With r2SCAN+rVV10, we obtain for europium-doped Hf0.5Zr0.5O2, monoclinic P21/c polymorph, 18.8% cation-site substitution, 4.69% of O sites vacant as compensation (fully relaxed, single Hf13Zr13Eu6O61 SQS) a CN_eff(Eu) of 6.6, a mean bond length around Eu of 2.323 Å, a CN_eff(Hf) of 6.6, a mean bond length around Hf of 2.128 Å, a CN_eff(Zr) of 6.2 and a mean bond length around Zr of 2.123 Å.